DFT results

r2SCAN run on HfZr3Pb2As2 (P-6m2) finished: heat of formation = -0.76 eV/atom
LDA run on C₆H₄BCl₃N₂Te (C2/m) (remark: doubtful: it includes the strain energy of another functional's geometry) finished: heat of formation = -0.31 eV/atom
r2SCAN run on FeNi₄Pt (C2/m) (remark: doubtful: it includes the strain energy of another functional's geometry) finished: heat of formation = -0.14 eV/atom
LDA run on Na₂S₂Sr (P3̄m1) (remark: doubtful: it includes the strain energy of another functional's geometry) finished: heat of formation = -1.59 eV/atom